Calculated properties

compound  functional  remark  result
the asymmetric 49.1° tilt grain boundary about [111], (0 1 -1)/(-4 5 -1) in fcc Cu  DFT (r2SCAN)  not checked against measurements  grain boundary energy 0.97 J/m²
asymmetric Σ3 [11̄0] tilt boundary of a (551̄)/(117) bicrystal of bcc Mo  DFT (r2SCAN)  this method missed its lab check  grain boundary energy 1.612 J/m²; excess volume per area 0.19 Å
Σ75 (7-51)[11-2] symmetric tilt grain boundary in fcc Ir  RPBE  the same calculation in r2SCAN missed its lab check  grain boundary energy 1.592 J/m²
Σ57 (227)[1-10] symmetric tilt grain boundary in fcc Al  DFT (r2SCAN)  this method missed its lab check  grain boundary energy 0.475 J/m²; excess volume per area 0.30 Å